Relaxed structures from a DFT study of an O vacancy near the interface of amorphous SiO2 on β-Ga2O3(-201)

They can include metastable forms and reference structures, such as a clean host or a free molecule. Learned potentials proposed many of the starting structures, and made any amorphous part.

A reaction's end (Ga60HO155Si33, charge +1), relaxed in HSE06:
249
Lattice="10.5862 0 0 0.3246 10.5813 0 0 0 27.0751" pbc="T T T"
Ga 4.13 6.838 0.283
Ga 8.01 0.596 0.366
Ga 10.274 2.896 0.641
Ga 1.76 4.779 0.677
O 3.512 5.182 0.833
O 9.788 1.118 0.854
O 5.842 7.183 0.917
O 8.066 9.408 0.925
O 1.437 3.042 1.105
O 8.98 6.533 1.061
O 2.084 0.331 1.216
Ga 6.398 8.843 1.332
O 10.774 8.888 1.283
O 6.966 1.634 1.431
O 3.08 8.003 1.392
O 4.129 2.387 1.48
O 6.301 4.478 1.459
O 9.091 3.849 1.604
O 5.165 10.117 1.551
O 0.854 5.98 1.717
Ga 4.558 4.102 2.193
Ga 0.159 0.087 2.273
Ga 5.332 1.229 2.333
Ga 7.45 3.242 2.3
Ga 6.589 6.104 2.326
Ga 9.049 8.467 2.291
Ga 2.481 2.105 2.388
Ga 1.528 7.549 2.409
Ga 3.546 9.621 2.41
Ga 9.706 5.464 2.536
O 7.208 8.017 3.002
O 0.795 1.535 3.301
O 1.736 9.309 3.321
O 9.543 10.057 3.293
O 2.981 3.692 3.387
O 7.956 5.304 3.44
O 5.079 5.687 3.376
O 10.014 7.283 3.443
O 3.481 0.755 3.456
O 5.793 2.887 3.452
O 6.363 0.125 3.681
O 8.535 2.279 3.695
O 4.551 8.558 3.72
O 10.719 4.391 3.759
O 2.329 6.554 3.811
Ga 8.039 0.607 4.176
Ga 10.243 2.684 4.199
Ga 1.853 4.829 4.23
Ga 4.062 6.877 4.266
Ga 6.207 9.065 4.275
Ga 5.587 3.096 5.247
Ga 1.611 9.395 5.197
Ga 3.399 0.949 5.288
Ga 7.792 5.164 5.266
Ga 9.946 7.306 5.296
O 5.082 1.423 5.849
O 7.284 3.514 5.872
O 9.443 5.651 5.908
O 1.026 7.79 5.868
O 3.264 9.838 5.852
O 0.143 0.061 5.959
O 6.564 6.347 5.972
O 7.895 0.628 6.106
O 2.269 2.156 6.083
O 10.098 2.802 6.08
O 4.432 4.251 6.079
O 1.682 4.923 6.102
O 3.867 7.034 6.115
O 8.752 8.497 6.104
O 6.133 9.177 6.143
Ga 9.563 10.059 6.929
Ga 7.186 7.771 7.015
Ga 6.052 0.419 7.088
Ga 0.733 1.592 7.098
Ga 8.319 2.455 7.093
Ga 2.898 3.672 7.126
Ga 10.513 4.549 7.109
Ga 5.028 5.763 7.111
Ga 2.083 6.665 7.085
Ga 4.237 8.794 7.146
O 9.514 1.2 8.075
O 3.273 5.414 8.124
O 0.519 6.105 8.106
O 5.475 7.545 8.079
O 2.679 8.205 8.104
O 4.879 10.36 8.11
O 6.777 1.856 8.16
O 1.107 3.324 8.16
O 8.951 3.952 8.167
O 10.399 8.986 8.248
O 1.725 0.482 8.308
O 6.111 4.707 8.304
O 8.231 6.832 8.293
H 7.466 9.781 8.308
O 3.939 2.602 8.37
Ga 9.932 7.299 8.825
Ga 7.778 5.147 8.919
Ga 1.52 9.399 8.869
Ga 3.388 0.947 8.989
Ga 5.605 3.062 8.982
Ga 9.35 1.328 9.937
Ga 0.952 3.427 10.047
Ga 3.124 5.526 9.988
Ga 5.271 7.67 9.961
Ga 7.386 9.851 9.986
O 4.826 5.964 10.445
O 6.993 8.105 10.382
O 9.132 10.234 10.364
O 0.421 1.763 10.552
O 2.635 3.873 10.602
O 9.816 7.313 10.67
O 4.18 8.921 10.662
O 1.305 9.415 10.688
O 5.952 0.398 10.843
O 3.142 1.146 10.791
O 5.637 3.252 10.825
O 7.669 5.211 10.776
O 2.022 6.773 10.753
O 10.359 4.582 10.923
O 8.322 2.288 11.256
Ga 7.967 7.048 11.609
Ga 10.208 9.171 11.602
Ga 0.493 6.188 11.691
Ga 2.698 8.37 11.735
Ga 5.721 4.931 11.811
Ga 1.478 0.705 11.907
Ga 6.409 1.87 12.011
Ga 3.519 2.816 12.037
Ga 8.771 4.141 11.977
Ga 4.651 10.47 11.972
O 8.623 8.667 12.438
O 10.36 0.178 12.609
O 6.353 6.493 12.602
O 2.928 10.004 12.674
O 4.737 1.608 12.793
O 4.178 4.44 12.826
O 0.673 7.862 12.823
Ga 9.112 1.417 12.941
O 1.901 2.315 12.918
O 8.953 5.955 12.936
O 1.42 5.158 13.002
O 3.647 7.284 12.988
O 6.958 3.68 13.164
O 5.691 9.379 13.17
O 7.47 0.748 13.335
O 9.678 3.111 13.336
Ga 7.466 9.517 13.542
Ga 3.08 5.702 13.618
Ga 0.829 3.553 13.742
Ga 5.374 7.646 13.716
Si 8.397 6.572 14.415
O 7.375 7.849 14.508
Si 0.537 7.887 14.459
Si 6.963 3.863 14.826
O 0.835 9.387 14.934
O 1.648 6.861 15.042
O 9.76 7.221 15.034
O 7.772 5.251 15.143
O 0.729 4.203 15.443
O 4.817 7.252 15.394
O 7.631 2.547 15.509
O 5.473 3.973 15.484
O 9.243 0.411 15.611
O 3.128 5.163 15.638
Si 1.49 5.506 15.951
Si 0.468 10.448 16.095
O 1.133 1.146 16.291
Si 8.085 1.274 16.394
O 3.205 2.806 16.418
Si 4.162 4.098 16.403
Si 4.846 8.04 16.761
O 3.896 9.375 16.832
O 6.846 0.353 16.888
O 6.372 8.491 17.137
Si 2.102 2.007 17.295
O 0.935 5.952 17.366
O 0.492 9.556 17.426
O 8.883 1.738 17.704
O 4.477 4.583 17.916
O 4.243 7.145 17.987
Si 6.737 9.799 18.003
O 3.021 1.061 18.195
O 8.063 4.147 18.184
O 1.28 2.943 18.332
Si 3.798 10.116 18.282
O 9.13 6.421 18.701
Si 4.861 5.91 18.806
O 6.459 6.133 18.813
Si 10.749 6.278 18.755
O 5.348 10.133 18.821
Si 8.423 2.735 18.869
Si 0.98 9.213 18.93
O 7.976 9.538 19.02
Si 7.884 5.468 19.104
O 2.566 9.458 19.129
O 0.739 7.667 19.286
O 7.062 2.193 19.566
Si 0.603 3.452 19.725
O 0.536 5.063 19.729
O 9.695 2.845 19.85
O 10.535 10.1 19.823
O 4.29 5.884 20.318
Si 8.991 9.801 20.265
O 7.886 4.976 20.642
O 8.104 0.455 21.116
Si 6.939 1.553 21.059
O 1.379 3.068 21.064
O 5.494 0.873 21.294
O 9.095 8.562 21.304
O 3.32 10.275 21.725
Si 4.384 5.586 21.925
Si 7.29 4.352 22.017
O 3.531 2.297 22.141
O 7.317 2.736 22.085
Si 4.131 0.82 22.16
O 5.729 4.726 22.159
Si 2.332 3.338 22.331
O 3.026 4.795 22.338
O 0.886 8.791 22.526
Si 9.828 8.654 22.752
Si 2.162 9.78 22.807
O 4.51 6.876 22.903
O 8.26 4.919 23.168
O 1.181 0.588 23.275
O 9.29 9.995 23.506
O 9.331 7.341 23.56
O 4.524 0.537 23.702
O 1.482 3.091 23.717
O 3.047 9.201 24.025
Si 8.27 6.228 24.111
O 6.74 6.664 24.229
Si 0.932 1.714 24.377
Si 5.226 7.19 24.351
O 5.52 8.773 24.616
Si 4.394 9.897 24.634
O 9.943 1.597 24.746
Si 9.008 0.245 24.885
O 8.707 5.814 25.598
O 4.307 6.682 25.567
O 7.692 0.731 25.656
O 1.682 1.403 25.797
O 9.926 9.713 25.931
O 4.088 10.443 26.131
O 0.226 7.231 26.322
O 1.804 9.358 26.348
Si 2.265 0.153 26.658
O 10.7 4.644 26.723
Si 0.367 8.781 26.7
Si 9.774 6.045 26.757

A reaction's end (Ga60HO155Si33, charge +1), relaxed in HSE06:
249
Lattice="10.5862 0 0 0.3246 10.5813 0 0 0 27.0751" pbc="T T T"
Ga 4.128 6.815 0.288
Ga 8.001 0.58 0.379
Ga 10.271 2.881 0.641
Ga 1.763 4.755 0.683
O 3.515 5.159 0.84
O 9.785 1.101 0.857
O 5.842 7.157 0.925
O 8.057 9.386 0.926
O 8.981 6.516 1.047
O 1.432 3.022 1.119
O 2.095 0.322 1.228
O 10.778 8.872 1.28
O 3.081 7.987 1.391
Ga 6.39 8.82 1.351
O 6.96 1.599 1.463
O 4.128 2.364 1.515
O 6.288 4.43 1.495
O 9.08 3.827 1.6
O 5.162 10.1 1.57
O 0.852 5.963 1.71
Ga 4.547 4.077 2.23
Ga 0.159 0.074 2.27
Ga 7.448 3.208 2.323
Ga 6.582 6.076 2.329
Ga 9.042 8.454 2.288
Ga 5.324 1.205 2.38
Ga 2.479 2.087 2.416
Ga 1.515 7.542 2.392
Ga 3.544 9.606 2.42
Ga 9.695 5.451 2.521
O 7.199 8 3.012
O 0.796 1.517 3.306
O 1.739 9.302 3.318
O 9.543 10.041 3.285
O 2.962 3.689 3.39
O 7.952 5.292 3.438
O 5.07 5.666 3.374
O 10.008 7.271 3.429
O 3.503 0.741 3.507
O 5.78 2.824 3.526
O 6.359 0.094 3.72
O 8.533 2.26 3.695
O 10.704 4.382 3.746
O 4.539 8.542 3.729
O 2.313 6.553 3.8
Ga 8.042 0.583 4.176
Ga 10.239 2.675 4.182
Ga 1.831 4.832 4.21
Ga 4.048 6.856 4.244
Ga 6.198 9.033 4.304
Ga 1.607 9.386 5.191
Ga 5.625 2.964 5.343
Ga 7.781 5.155 5.264
Ga 9.924 7.306 5.282
Ga 3.478 0.903 5.35
O 0.138 0.049 5.942
O 7.312 3.499 5.883
O 9.44 5.644 5.894
O 1.011 7.778 5.851
O 3.257 9.81 5.886
O 6.559 6.336 5.976
O 7.939 0.637 6.094
O 5.145 1.296 6.056
O 2.31 2.118 6.099
O 10.118 2.81 6.062
O 4.462 4.186 6.09
O 1.682 4.91 6.084
O 3.855 6.979 6.096
O 8.717 8.498 6.074
O 6.048 9.12 6.174
Ga 9.558 10.048 6.923
Ga 7.169 7.766 7.036
Ga 0.714 1.594 7.054
Ga 8.345 2.472 7.109
Ga 2.897 3.672 7.102
Ga 10.516 4.549 7.095
Ga 5.037 5.722 7.098
Ga 2.062 6.64 7.072
Ga 4.215 8.687 7.087
Ga 6.294 0.278 7.285
O 9.524 1.21 8.06
O 3.272 5.398 8.11
O 0.518 6.09 8.101
O 5.449 7.507 8.096
O 2.651 8.172 8.076
O 6.837 1.932 8.212
O 1.122 3.322 8.152
O 8.986 3.962 8.171
O 10.393 8.965 8.22
O 1.639 0.5 8.301
O 6.121 4.714 8.309
O 8.238 6.811 8.273
O 3.942 2.629 8.373
O 4.619 10.244 8.37
Ga 9.928 7.287 8.812
Ga 1.51 9.382 8.831
Ga 7.793 5.134 8.92
Ga 3.202 1.109 9.016
Ga 5.615 3.076 8.995
H 4.608 9.737 9.236
Ga 7.356 9.891 9.674
Ga 9.343 1.32 9.924
Ga 0.926 3.447 10.04
Ga 3.127 5.505 9.975
Ga 5.352 7.573 10.002
O 7.045 8.136 10.327
O 9.089 10.23 10.311
O 4.831 5.901 10.457
O 0.409 1.779 10.552
O 2.622 3.863 10.606
O 4.231 8.894 10.584
O 2.035 6.768 10.732
O 9.831 7.321 10.653
O 1.313 9.409 10.651
O 5.949 0.346 10.795
O 3.107 1.175 10.816
O 5.639 3.242 10.833
O 7.678 5.218 10.77
O 10.353 4.601 10.924
O 8.318 2.292 11.252
Ga 10.191 9.189 11.538
Ga 7.986 7.079 11.582
Ga 0.502 6.202 11.687
Ga 2.703 8.366 11.691
Ga 1.479 0.718 11.919
Ga 6.424 1.811 11.926
Ga 5.747 4.906 11.851
Ga 8.764 4.159 11.988
Ga 4.685 10.473 11.966
Ga 3.522 2.824 12.063
O 6.349 6.534 12.547
O 8.668 8.656 12.453
O 10.357 0.18 12.572
O 2.954 9.992 12.623
O 4.763 1.605 12.769
O 4.18 4.441 12.848
O 0.703 7.876 12.797
Ga 9.115 1.426 12.922
O 1.908 2.312 12.95
O 8.959 5.971 12.926
O 1.429 5.164 12.993
O 3.664 7.294 12.953
O 6.972 3.748 13.161
O 5.698 9.386 13.161
O 7.473 0.755 13.309
O 9.685 3.115 13.329
Ga 7.479 9.524 13.496
Ga 3.083 5.726 13.61
Ga 0.831 3.567 13.745
Ga 5.389 7.655 13.706
Si 8.414 6.598 14.403
Si 0.554 7.915 14.43
O 7.373 7.86 14.487
Si 6.979 3.9 14.825
O 0.856 9.414 14.913
O 1.659 6.881 15.022
O 9.775 7.258 15.013
O 7.795 5.282 15.15
O 0.73 4.229 15.44
O 4.813 7.267 15.38
O 7.638 2.568 15.489
O 5.489 4.008 15.486
O 9.258 0.435 15.592
O 3.133 5.185 15.636
Si 1.496 5.532 15.941
Si 0.481 10.468 16.078
O 1.145 1.165 16.28
Si 8.095 1.295 16.374
O 3.218 2.827 16.408
Si 4.171 4.122 16.398
Si 4.851 8.055 16.748
O 3.902 9.391 16.818
O 6.859 0.369 16.872
O 6.378 8.506 17.117
Si 2.115 2.026 17.285
O 0.94 5.984 17.354
O 0.5 9.574 17.408
O 8.89 1.761 17.685
O 4.481 4.603 17.915
O 4.25 7.164 17.978
Si 6.747 9.813 17.984
O 3.036 1.08 18.182
O 8.059 4.163 18.173
O 1.293 2.959 18.325
Si 3.806 10.132 18.268
Si 10.756 6.297 18.747
O 9.136 6.434 18.696
Si 4.864 5.931 18.803
O 6.463 6.154 18.811
O 5.358 10.147 18.804
Si 8.427 2.751 18.855
Si 0.985 9.233 18.915
O 7.983 9.549 19.006
Si 7.886 5.483 19.095
O 2.571 9.479 19.115
O 0.742 7.687 19.277
O 7.069 2.2 19.553
Si 0.612 3.468 19.716
O 0.55 5.08 19.716
O 9.701 2.864 19.834
O 10.538 10.118 19.808
O 4.291 5.904 20.315
Si 8.996 9.812 20.252
O 7.89 4.987 20.632
Si 6.94 1.562 21.047
O 8.102 0.461 21.107
O 1.38 3.081 21.059
O 5.492 0.887 21.285
O 9.103 8.575 21.294
O 3.322 10.28 21.725
Si 4.385 5.593 21.921
Si 7.293 4.36 22.005
O 7.321 2.744 22.073
O 5.731 4.732 22.147
Si 4.135 0.823 22.16
O 3.527 2.297 22.151
Si 2.33 3.343 22.331
O 3.03 4.798 22.333
O 0.888 8.8 22.524
Si 9.829 8.666 22.745
Si 2.165 9.784 22.809
O 4.514 6.876 22.907
O 8.263 4.927 23.155
O 1.187 0.591 23.284
O 9.291 10.005 23.505
O 9.328 7.351 23.55
O 4.536 0.529 23.698
O 1.479 3.095 23.718
O 3.05 9.203 24.026
Si 8.275 6.231 24.103
O 6.744 6.661 24.236
Si 0.938 1.717 24.385
Si 5.229 7.185 24.357
O 5.521 8.767 24.627
Si 4.399 9.896 24.635
O 9.95 1.593 24.763
Si 9.012 0.241 24.892
O 8.727 5.807 25.582
O 4.311 6.67 25.571
O 7.697 0.725 25.668
O 1.692 1.408 25.806
O 9.924 9.693 25.927
O 4.094 10.446 26.133
O 0.244 7.219 26.32
O 1.807 9.364 26.351
Si 2.273 0.156 26.666
O 10.705 4.625 26.721
Si 9.787 6.031 26.748
Si 0.374 8.771 26.695
